[DFT-r2SCAN] ZnPbS₂ (space group I4/mcm, No. 140): mass per unit volume = 6.642 g/cm³, mean nearest-neighbour (NN) spacing = 2.568 Å, lattice constant a = 7.198 Å, c = 6.498 Å, average of the 2 shortest interatomic distances from the S site = 2.383 Å
[DFT-PBEsol] hcp La: mass per unit volume = 6.689 g/cm³, mean nearest-neighbour (NN) spacing = 3.649 Å, lattice constant a = 3.658 Å, c = 5.950 Å, average of the 12 shortest interatomic distances from the La site = 3.654 Å [experiment: La (double hexagonal, P63/mmc): density 6.166 g/cm³ (298 K)]